Computed values

At the phonons alone in PBEsol, at 300 K level, Zn₃Cu in P6₃/mmc, #194 shows an electron mean free path at 300 K of 23.5 nm.